First-principles data

- reduced-density amorphous InGaZnO4 (ρ = 5.24 g cm⁻³), In atom (neighbours O at 2.11, 2.16, 2.19 and 2.29 Å; H at 1.77 Å; nearest metal Zn at 3.12 Å; 1.77 Å from the defect) at interstitial H (charge -1; as H on metal; nearest metals In at 1.8 Å, In at 2.9 Å, Zn at 3.3 Å, In at 3.4 Å and Zn at 3.5 Å): HSE06 on r2SCAN geometries (remark: such values missed their lab check, which had only other elements; a learned potential made the glass; usually not the lowest form at this charge) C_Q(¹¹⁵In) -334 MHz, electric field gradient asymmetry parameter 0.76